Calculated properties

compound & system & theory & remark & energy of the transition state less that on the clean surface, both relative to the gas [eV] \\
\hline
IrF$_{6}$* + B* → IrF$_{5}$* + BF* over Ir(111) at an B precoverage of 21.3 per nm² & 1.03 nm² surface supercell & rev-vdW-DF2 & this method missed its lab check on clean surfaces' barriers; the surface itself rearranges; the search may have missed a lower arrangement of the layer; the clean surface's value is doubtful; the barrier may be too low, as DFT didn't follow the whole path; only an estimate, as no saddle converged; it binds differently on the clean surface & -1.50 \\
the reaction Rh(acac)(cod)* → Rh(cyclo[CH2CH2CHCHCH2CHCHCH])(acac)* + H* on Rh(211) precovered with 11.2 B per nm² & 1.78 nm² cell, acac: acetylacetonate, cod: 1,5-cyclooctadiene & optB88-vdW//rev-vdW-DF2 & the same calculation in rev-vdW-DF2 missed its lab check on clean surfaces' barriers; the barrier may be far too high, as the path may not begin at the reactant's lowest pose; the clean surface was searched harder than the layer; it binds differently on the clean surface & 0.95 \\
CH$_{3}$OH* → CH$_{2}$OH* + H* on acac-precovered Ru(10$\bar{1}$5) (1.8 acac/nm²) & 1.69 nm² cell, acac: acetylacetonate & RPBE//rev-vdW-DF2 & the clean surface's cell may differ in width & 0.32 \\
reaction Mo(acac)3* + O* → Mo(acac)2* + CH3C(O)2CHC(CH3)O* on Mo(110) precovered with 6.8 O per nm² & 1.75 nm² cell, acac: acetylacetonate & rev-vdW-DF2 & this method missed its lab check on clean surfaces' barriers; a lower path, on which other bonds change too, may exist; the clean surface's cell may differ in width; the clean surface's value is doubtful & 1.97 \\
Si$_{2}$H$_{6}$* → SiH$_{3}$SiH$_{2}$* + H* on Cl-precovered Co/Si-terminated CoSi(100) (8.5 Cl/nm²) & 1.17 nm² surface supercell & RPBE//rev-vdW-DF2 & the layer rearranges into a higher form than its reference, and a lower one may exist; it binds differently on the clean surface & 3.47 \\
the reaction SiCl4* → SiCl3* + Cl* on Si-terminated CoSi2(111) precovered with 0.7 iPr-dad per nm² & 1.49 nm² cell, iPr-dad: 1,4-diisopropyl-1,4-diazabutadiene & rev-vdW-DF2 & this method missed its lab check on clean surfaces' barriers; the clean surface's cell may differ in width; it binds differently on the clean surface & -0.25 \\